According to PBEsol, germanium atoms randomly occupying copper lattice sites in Cu (space group No. 225) (12.0 per 100 lattice sites) has a minimum interatomic distance r_min for Ge-Ge pairs of 2.65 Å, a minimum Ge–Cu nearest-neighbor distance of 2.42 Å and a minimum interatomic distance r_min for Cu-Cu pairs of 2.46 Å.